Simulation summary

Q: What does HSE06 give for NbVO₅ (No. 11)?
A: The computed smallest valence-to-conduction band gap at the same k-point is 3.827 eV.

Task: estimate the r2SCAN+rVV10 result for Pb2Sn3HgTe6 (P-1).
Answer: average DOS within approximately ±0.4 eV of the Fermi level 0.302 states/eV per atom